Calculated properties

Q: What does PBEsol on r²SCAN geometries give for Ga diffusion by exchange with a vacancy in CW in #187 (occupying the W lattice site, associated with a missing W atom) (remark: not checked against measurements; activation energies built on it missed their lab check)?
A: The E_m in the (001) plane is 3.40 eV, the upper-bound activation energy for migration in three dimensions is 4.22 eV and the highest saddle-point energy for solute jumps, relative to the most stable solute–vacancy pair is 0.83 eV.

Task: estimate the PBEsol on r²SCAN geometries result for Y migration by the vacancy mechanism in Ru in P63/mmc (on Ru's site, paired with a vacancy of Ru) (remark: not checked against measurements).
Answer: E_m in the (001) plane 2.44 eV, upper-bound activation energy for migration in three dimensions 2.46 eV and vacancy–solute binding energy, positive for attraction 0.95 eV

Q: What does RPBE+D4 give for diffusion of the interstitial C in bulk tetragonal MoSi2 (remark: the same calculation in r2SCAN missed its lab check)?
A: The barrier to migration is 0.51 eV.

Q: What does RPBE on r²SCAN geometries give for Fe hopping between interstitial positions in CTa2 in #164 (remark: not checked against measurements)?
A: The E_m in the (001) plane is 2.58 eV, the upper-bound activation energy for migration in three dimensions is 3.61 eV and the dissolution energy of Fe at the rate-limiting saddle point (reference: bulk iron) is 6.77 eV.

Q: What does RPBE on r²SCAN geometries give for Pd hopping between interstitial positions in Si2Ti in #63 (cell edges ordered a < c < b) (remark: not checked against measurements)?
A: The E_m in the (010) plane is 2.36 eV, the upper-bound activation energy for migration in three dimensions is 3.19 eV and the dissolution energy of Pd at the rate-limiting saddle point (reference: bulk palladium) is 3.85 eV.

Q: What does optB86b-vdW on r²SCAN geometries give for Ag diffusion by exchange with a vacancy in NiSi2 in #225 (occupying the Si lattice site, associated with a missing Si atom) (remark: not checked against measurements; an upper bound; activation energies built on it missed their lab check)?
A: The barrier to long-range 3D migration is 1.11 eV and the highest saddle-point energy for solute jumps, relative to the most stable solute–vacancy pair is 0.95 eV.

Task: estimate the RPBE result for diffusion of the interstitial N along the coincidence interface of RuAl(110) with Ti-terminated TiN(111) (13:21 lattice match, 11.3° rotation, strains of 1.7% and -1.2% in TiN) (remark: the same calculation in r2SCAN missed its lab check; an idealized interface).
Answer: ΔE_m ([001]) 2.08 eV, ΔE_m ([1-10]) 2.08 eV, lowest-direction migration energy relative to bulk 0.44 eV and migration barrier in the easiest direction minus the bulk's, plus the segregation energy -1.75 eV

Task: estimate the optB86b-vdW on r²SCAN geometries result for Re hopping between interstitial positions in RuSi in #221 (remark: not checked against measurements).
Answer: barrier to long-range 3D migration 1.19 eV, dissolution energy of Re at the rate-limiting saddle point (reference: bulk rhenium) 8.53 eV, true interstitial energy above the ground-state configuration on a host lattice site 0.78 eV and migration barrier for purely interstitial diffusion, without occupying a host lattice site 0.41 eV

Task: estimate the r2SCAN result for Bi diffusion by exchange with a vacancy in AlRh in #221 (occupying the Rh lattice site, associated with a missing Rh atom) (remark: not checked against measurements; an upper bound; activation energies built on it missed their lab check).
Answer: barrier to long-range 3D migration 3.40 eV and highest saddle-point energy for solute jumps, relative to the most stable solute–vacancy pair 1.61 eV

Task: estimate the r2SCAN result for Sn hopping between interstitial positions in alpha-quartz GeO2 in #152 (path: the lowest for long-range travel along one line, charge +4) (remark: depends on the cell's size; not checked against measurements).
Answer: activation barrier for hopping 0.94 eV

Q: What does r2SCAN give for Hf diffusion by exchange with a vacancy in CZr in #225 (occupying the Zr lattice site, associated with a missing Zr atom) (remark: not checked against measurements; a lower resting form isn't counted; a lower path may be missing; activation energies built on it missed their lab check)?
A: The barrier to long-range 3D migration is 5.11 eV and the highest saddle-point energy for solute jumps, relative to the most stable solute–vacancy pair is 5.11 eV.

Q: What does PBEsol on r²SCAN geometries give for Be hopping between interstitial positions in NTa2 in #162 (remark: not checked against measurements)?
A: The E_m in the (001) plane is 2.31 eV, the upper-bound activation energy for migration in three dimensions is 3.37 eV and the dissolution energy of Be at the rate-limiting saddle point (reference: bulk beryllium) is 4.57 eV.